| compound | space group | method | result |
|---|---|---|---|
| CsAgS | P63/mmc | HSE06 hybrid DFT | density 5.047 g/cm³; mean distance to the nearest neighbour 2.930 Å; lattice constant a 4.427 Å; lattice constant c 10.58 Å; mean distance from the Cs site to its 12 nearest neighbours 3.678 Å |
| NbWHfC3 (niobium tungsten hafnium carbide) | P3m1 | PET-MAD-S 1.6 (machine-learned potential) | volume 14.2 Å³/atom |